DFT results

amorphous indium gallium oxide with an atomic In:Ga ratio of 1:5, Ga atom (bonded to 6 O; 3.85 Å from the defect) at an O vacancy holding one H (charge +1; as H on metal; the missing O was bonded to 1 In and 2 Ga; nearest metals Ga at 1.7 Å, In at 2.2 Å, Ga at 2.8 Å, Ga at 3.0 Å and Ga at 3.3 Å) by HSE06 on r²SCAN geometries (remark: such values missed their lab check; a learned potential made the glass; includes a lasting rearrangement of the glass; the sign means little, as η is near 1) -> quadrupole coupling C_Q of ⁷¹Ga -16.9 MHz
amorphous indium gallium oxide with an atomic In:Ga ratio of 2:1, Ga atom (neighbours O at 1.86, 1.86 and 1.88 Å; H at 1.56 Å; nearest metal Ga at 3.04 Å; 1.56 Å from the defect) at an O vacancy with one H 2.8 Å away (charge -1; as H on metal; the missing O was bonded to 2 In and 2 Ga; the metals nearest to the vacant site are In at 1.8 Å, Ga at 1.9 Å, In at 2.2 Å, Ga at 2.5 Å and Ga at 3.6 Å) by HSE06 on r²SCAN geometries (remark: such values missed their lab check; a learned potential made the glass; metals trap two of the electrons, and in HSE06 such forms are almost never as stable as charge +1; includes a lasting rearrangement of the glass) -> quadrupole coupling C_Q of ⁷¹Ga -10.7 MHz, field-gradient asymmetry η 0.81
In-Ga-Zn oxide (amorphous, 1:4:1 metal atomic ratio), Ga atom (bonded to 4 O; 2.38 Å from the defect) at interstitial H (charge +1; as a hydroxyl; nearest metals Ga at 2.4 Å, Ga at 2.4 Å, Ga at 2.8 Å, Zn at 2.9 Å and Ga at 3.0 Å) by r²SCAN (remark: such values missed their lab check; a learned potential made the glass) -> quadrupole coupling C_Q of ⁷¹Ga -19.2 MHz, field-gradient asymmetry η 0.70
amorphous gallium zinc oxide with an atomic Ga:Zn ratio of 2:1, Ga atom (bonded to 5 O; 2.38 Å from the defect) at interstitial H (charge +1; as a hydroxyl; nearest metals Ga at 2.4 Å, Ga at 2.5 Å, Zn at 2.5 Å, Ga at 2.6 Å and Ga at 3.4 Å) by HSE06 on r²SCAN geometries (remark: such values missed their lab check; a learned potential made the glass; includes a lasting rearrangement of the glass) -> quadrupole coupling C_Q of ⁷¹Ga 11.9 MHz
amorphous gallium zinc oxide with an atomic Ga:Zn ratio of 5:1, Ga atom (bonded to 5 O; to 4 O without the defect; 2.63 Å from the defect) at interstitial H (charge +1; as a hydroxyl; nearest metals Ga at 2.4 Å, Zn at 2.6 Å, Ga at 2.6 Å, Zn at 3.1 Å and Ga at 3.1 Å) by LAK on r²SCAN geometries (remark: such values missed their lab check; a learned potential made the glass; includes a lasting rearrangement of the glass) -> quadrupole coupling C_Q of ⁷¹Ga 12.1 MHz
Ga₂O₃ in the amorphous state, Ga atom (bonded to 5 O; 3.89 Å from the defect) at interstitial H (charge +1; as a hydroxyl; nearest metals Ga at 2.4 Å, Ga at 2.5 Å, Ga at 3.0 Å, Ga at 3.1 Å and Ga at 3.2 Å) by r²SCAN (remark: such values missed their lab check; a learned potential made the glass; the sign means little, as η is near 1) -> quadrupole coupling C_Q of ⁷¹Ga 8.8 MHz, field-gradient asymmetry η 0.92
amorphous gallium zinc oxide with an atomic Ga:Zn ratio of 1:1, Ga atom (bonded to 4 O; 3.46 Å from the defect) at an O vacancy (charge +2; the missing O was bonded to 2 Ga and 2 Zn; nearest metals Ga at 1.8 Å, Ga at 2.0 Å, Zn at 2.1 Å, Zn at 2.6 Å and Zn at 3.4 Å) by r²SCAN (remark: such values missed their lab check; a learned potential made the glass) -> quadrupole coupling C_Q of ⁷¹Ga 9.3 MHz, field-gradient asymmetry η 0.49
amorphous indium gallium oxide with an atomic In:Ga ratio of 1:2, Ga atom (bonded to 4 O at 1.80 to 1.94 Å) (the higher in coupling of 2 such), pristine, quenched model 3 by LAK on r²SCAN geometries (remark: such values missed their lab check; a learned potential made the glass) -> quadrupole coupling C_Q of ⁷¹Ga 22.5 MHz
In-Ga-Zn oxide (amorphous, 1:3:2 metal atomic ratio), Ga atom (bonded to 4 O; 2.65 Å from the defect) at interstitial H (charge +1; as a hydroxyl; nearest metals Ga at 2.3 Å, Zn at 2.4 Å, Zn at 2.4 Å, Ga at 2.7 Å and Zn at 2.7 Å) by LAK on r²SCAN geometries (remark: such values missed their lab check; a learned potential made the glass) -> quadrupole coupling C_Q of ⁷¹Ga -18.4 MHz